First-principles data

Task: estimate the HSE06 result for extra O atom at an interstitial site near the amorphous HfO2/amorphous InGaZn4O7 interface (distance to interface 2 = 1.0 Å, in a-InGaZn4O7, CN(O) = 2 at q = +2, CN(Hf) = 2 and CN(Zn) = 1 at q = -2) (remark: one site in one model; the glass itself may hold the carrier; includes a wider rearrangement of the stack; the defect moves or rebonds away from this site; not converged with the cell's size; its depth differs with its charge; this method missed its lab check).
Answer: E(0/-2) − E_V, with E_V of amorphous InGaZn4O7 2.05 eV, separation between the amorphous InGaZn4O7 conduction-band edge and the 0/-2 trap level, E_C − E_t 0.42 eV, E(0/-2) − E_V, with E_V of amorphous HfO2 2.07 eV and separation between the amorphous HfO2 conduction-band edge and the 0/-2 trap level, E_C − E_t 3.48 eV